Computed values

Compound; Symmetry; System; Theory; Remark; Result
cubic Al2Y; Fd-3m; stoichiometric composition; r2SCAN + transition-state theory with r2SCAN vibrations; "this method missed its lab check on diffusion in compounds; a lower path may exist"; "-d ln D/d(1/kBT) at 300 °C, D being the net-transport (not tracer) diffusivity of Al 2.68 eV; log₁₀(D / cm² s⁻¹) for net Al transport at 100 °C (non-tracer) -36.9; log₁₀(D / cm² s⁻¹) for net Al transport at 300 °C (non-tracer) -24.3; log₁₀(D / cm² s⁻¹) for net Al transport at 400 °C (non-tracer) -20.8; pre-exponential factor of the net-transport (not tracer) diffusion coefficient of Al 0.2 cm²/s; Va of D_Al (net-transport diffusivity, not tracer) 0.75 atomic volumes"
monoclinic Al8Mo3; C2/m; stoichiometric, monoclinic cell with β = 101°; r2SCAN + transition-state theory with r2SCAN vibrations; "this method missed its lab check on diffusion in compounds; a lower path may exist"; "Arrhenius activation energy of the a-axis net-transport diffusion coefficient (not the tracer one) of Al at 300 °C 3.29 eV; log₁₀(Da / cm² s⁻¹) for net Al transport at 100 °C (non-tracer) -45.0; log₁₀(Da / cm² s⁻¹) for net Al transport at 300 °C (non-tracer) -29.5; log₁₀(Da / cm² s⁻¹) for net Al transport at 400 °C (non-tracer) -25.2; pre-exponential factor of the net-transport (not tracer) diffusion coefficient of Al along a 0.2 cm²/s; activation volume for net-transport (non-tracer) diffusion of Al along the a axis 0.85 atomic volumes"
cubic AlOs; Pm-3m; stoichiometric composition; RPBE + transition-state theory with r2SCAN vibrations; "the same calculation in r2SCAN missed its lab check on diffusion in compounds; uses lower magnetic states in which it wasn't relaxed; a lower path may exist"; "-d ln D/d(1/kBT) at 300 °C, D being the net-transport (not tracer) diffusivity of Al 4.85 eV; log₁₀(D / cm² s⁻¹) for net Al transport at 100 °C (non-tracer) -63.9; log₁₀(D / cm² s⁻¹) for net Al transport at 300 °C (non-tracer) -41.1; log₁₀(D / cm² s⁻¹) for net Al transport at 400 °C (non-tracer) -34.8"
tetragonal Al3V; I4/mmm; off-stoichiometric, +0.2 at.% V, Strukturbericht D0_22; RPBE + transition-state theory with r2SCAN vibrations; "the same calculation in r2SCAN missed its lab check on diffusion in compounds; a lower path may exist"; "Arrhenius activation energy of the basal-plane mass-transport diffusion coefficient of Al (not the tracer coefficient) at 300 °C 2.02 eV; log10[D_Al (cm² s⁻¹)] for net mass transport, not tracer diffusion, at 100 °C, ⊥ c -29.4; log10[D_Al (cm² s⁻¹)] for net mass transport, not tracer diffusion, at 300 °C, ⊥ c -19.8; log10[D_Al (cm² s⁻¹)] for net mass transport, not tracer diffusion, at 400 °C, ⊥ c -17.2"
monoclinic AlAu; P2_1/m; 0.2 at% Al above stoichiometry, axes chosen so that β = 92°; RPBE + transition-state theory with r2SCAN vibrations; "the same calculation in r2SCAN missed its lab check on diffusion in compounds; a lower path may exist"; "Arrhenius activation energy at 300 °C of the net-transport (not tracer) diffusivity of Al (across (001)) 1.76 eV; log10 of the net-transport (not tracer) diffusivity of Al in cm²/s at 100 °C (across (001)) -22.0; log10 of the net-transport (not tracer) diffusivity of Al in cm²/s at 300 °C (across (001)) -15.2; log10 of the net-transport (not tracer) diffusivity of Al in cm²/s at 400 °C (across (001)) -12.8"
cubic AlPd; P2_13; 0.2 at.% Pd-rich; r2SCAN + transition-state theory with r2SCAN vibrations; this method missed its lab check on diffusion in compounds; "-d ln D/d(1/kBT) at 300 °C, D being the net-transport (not tracer) diffusivity of Al 1.99 eV; log₁₀(D / cm² s⁻¹) for net Al transport at 100 °C (non-tracer) -29.6; log₁₀(D / cm² s⁻¹) for net Al transport at 300 °C (non-tracer) -20.3; log₁₀(D / cm² s⁻¹) for net Al transport at 400 °C (non-tracer) -17.7; pre-exponential factor of the net-transport (not tracer) diffusion coefficient of Al 0.002 cm²/s; Va of D_Al (net-transport diffusivity, not tracer) 0.88 atomic volumes"
cubic Al2Au; Fm-3m; 0.2 at.% Au-rich; r2SCAN + transition-state theory with r2SCAN vibrations; "this method missed its lab check on diffusion in compounds; a lower path may exist"; "-d ln D/d(1/kBT) at 300 °C, D being the net-transport (not tracer) diffusivity of Al 2.14 eV; log₁₀(D / cm² s⁻¹) for net Al transport at 100 °C (non-tracer) -30.5; log₁₀(D / cm² s⁻¹) for net Al transport at 300 °C (non-tracer) -20.6; log₁₀(D / cm² s⁻¹) for net Al transport at 400 °C (non-tracer) -17.8; pre-exponential factor of the net-transport (not tracer) diffusion coefficient of Al 0.02 cm²/s; Va of D_Al (net-transport diffusivity, not tracer) 0.97 atomic volumes"
orthorhombic AlHf; Cmcm; 0.2 at.% Al-rich; RPBE + transition-state theory with r2SCAN vibrations; "the same calculation in r2SCAN missed its lab check on diffusion in compounds; a lower path may exist"; "local Arrhenius slope −kB ∂ln D/∂(1/T) at 300 °C for net-transport, non-tracer D of Al along c 3.49 eV; log10 D_Al (cm²/s) at 100 °C, ∥ c, net transport, not tracer -46.6; log10 D_Al (cm²/s) at 300 °C, ∥ c, net transport, not tracer -30.1; log10 D_Al (cm²/s) at 400 °C, ∥ c, net transport, not tracer -25.6"